compound	space group	case	functional	remark	result
CuMoO4	P-1	-	r²SCAN	-	calculated energy gap 1.4 eV
LaMg2NbN4	Pmn2_1	-	r²SCAN	without LO-TO splitting	top zone-centre optical mode 816 cm⁻¹
ScNbB4	Immm	-	r²SCAN	-	λ 0.17; partial λ of the lowest three phonon branches relative to λ_tot 40 %; superconducting transition temperature 0.00 K; anisotropic superconducting transition temperature 0.00 K; γ (with electron-phonon mass enhancement) 2.2 mJ/(K² mol of formula units); N(EF) for both spins 0.13 per eV per atom
SnBSe3	P1	-	r2SCAN+rVV10 and r2SCAN	-	effective LO phonon energy ħω_LO 15 meV
La2O2(O2)	C2/m	-	r²SCAN	-	averaged La self-IFC 204 N/m; averaged O self-IFC 152 N/m
NiGa2O4	P4122	-	r2SCAN+U and PBEsol+U	-	largest longitudinal piezoelectric stress constant 0.00 C m⁻²; maximum d33 over all directions 0.0 pC/N; maximum piezoelectric strain constant in shear 0.0 pC/N; magnitude of the hydrostatic piezoelectric strain constant 0.0 pC/N; maximum longitudinal g coefficient 0.0 mV m/N; maximum k_t² 0.0 %
MgIn2(BO3)2	P-1	at 300 K	r²SCAN	-	lattice thermal conductivity κL 4.2 W m⁻¹ K⁻¹; kL (no isotope scattering) 4.2 W m⁻¹ K⁻¹; lattice thermal conductivity at a grain size of 100 nm 3.1 W m⁻¹ K⁻¹; lattice contribution to the thermal diffusivity 1.8 mm²/s; constant-volume heat capacity 2.34 MJ/(m³ K); heat-capacity-weighted mean anharmonic linewidth relative to frequency (%) 2.6
Sr2CdUO6	P2_1/c	conduction electrons	HSE06 + spin-orbit coupling	The electrons are so heavy that they may hop rather than move in bands, which the calculation assumes	Seebeck coefficient (1e+18 cm⁻³ doping, 600 K) -812 uV/K; Seebeck coefficient (1e+19 cm⁻³ doping, 600 K) -613 uV/K; Seebeck coefficient (1e+20 cm⁻³ doping, 600 K) -414 uV/K; Seebeck coefficient (1e+21 cm⁻³ doping, 600 K) -210 uV/K